When a Zn atom (bonded to 5 O; 3.77 Å from the defect) at an O vacancy (charge 0; the missing O was bonded to 1 Ga and 3 Zn; nearest metals Zn at 1.7 Å, Ga at 1.8 Å, Zn at 2.2 Å, Zn at 3.3 Å and Zn at 3.5 Å) in low-density a-InGaZnO4 (ρ = 5.53 g/cm³) is calculated with LAK on r2SCAN geometries (remark: such values missed their lab check; a learned potential made the glass), the zinc-67 quadrupolar coupling C_Q is -27.4 MHz.